At the DFT-r2SCAN level, Mo2GeAs (space group P-6m2) shows a mass density of 8.81 g/cc, an energy above the lowest-energy combination of other phases of 71 meV atom⁻¹, a cohesive energy of 4.66 eV/atom and a Fermi-level density of states of 0.57 per eV per atom.